DFT results

Calculations on tetragonal AcRhAsO in P4/nmm with r²SCAN (remark: the magnetic order is undecided) yield a magnetic moment of 0.10 μB/atom.

With r²SCAN, we obtain for rhombohedral CaMgIrCu3 in R3m a magnetic moment of 0.00 μB/atom.

Calculations on triclinic BeInAl2AsTeSe3 in P1 with r²SCAN yield a magnetic moment of 0.00 μB/atom.

Calculations on rhombohedral NaCu4S3 in R-3m with r²SCAN yield a magnetic moment of 0.00 μB/atom.

With r²SCAN, we obtain for L21 Co2VSn a magnetic moment of 0.75 μB/atom. In experiments on it, the saturation moment per atom is 0.302 μB (L2_1 Heusler).

Calculations on YFe2O5 in Pbam with r²SCAN+U yield a magnetic moment of 0.00 μB/atom.

With r²SCAN+rVV10, we obtain for rhombohedral CdInPSe in R3m a magnetic moment of 0.00 μB/atom.

With r²SCAN, we obtain for orthorhombic Zr3Ge5 in Cmcm a magnetic moment of 0.00 μB/atom.

With HSE06, we obtain for hexagonal InGaO3 a magnetic moment of 0.00 μB/atom.

With r²SCAN+U+rVV10, we obtain for MgMn2Si4O12 in P-1 a magnetic moment of 0.00 μB/atom.

With r²SCAN, we obtain for monoclinic NaNiP2 in C2/c a magnetic moment of 0.00 μB/atom.

With r²SCAN+rVV10, we obtain for monoclinic Na2GeS3 in P21/c a magnetic moment of 0.00 μB/atom.

Calculations on MgInAsTe in R3m with r²SCAN yield a magnetic moment of 0.00 μB/atom.

Calculations on tetragonal Ru8Al3Ge4Si3 in P4/nmm with r²SCAN yield a magnetic moment of 0.00 μB/atom.

Calculations on monoclinic Ca7Nb2O12 in P2/c with r²SCAN yield a magnetic moment of 0.00 μB/atom.

With r²SCAN, we obtain for RaTaO3 in Pm-3m a magnetic moment of 0.00 μB/atom.

Calculations on trigonal Ba8Ta14WTcO48 in P312 with r²SCAN (remark: the magnetic order is undecided) yield a magnetic moment of 0.04 μB/atom.

With r²SCAN, we obtain for tetragonal MgHgSi2N4 in I-4 a magnetic moment of 0.00 μB/atom.

Calculations on CaRh2Ga2 in Fddd with r²SCAN yield a magnetic moment of 0.00 μB/atom.

With r²SCAN, we obtain for monoclinic Bi3AsO6 in P21/m a magnetic moment of 0.00 μB/atom.

With r²SCAN+U, we obtain for orthorhombic FeVO4 in Cmcm a magnetic moment of 0.00 μB/atom.

Calculations on Zn3TeO6 in R-3 with r²SCAN yield a magnetic moment of 0.00 μB/atom.

With r²SCAN, we obtain for PaV31C31H in C2/m a magnetic moment of 0.00 μB/atom.

Calculations on Mg19OsS20 in R-3m with r²SCAN+rVV10 yield a magnetic moment of 0.00 μB/atom.